First-principles data

crystal; symmetry; system; theory; remark; work function [eV]
Ru₂Al₃; I4/mmm; freestanding 1.31-nm-thick (110)-oriented thin film, 6-atomic-layer-thick film; RPBE on rescaled r²SCAN geometries; this method missed its lab check on elements' work functions; 4.43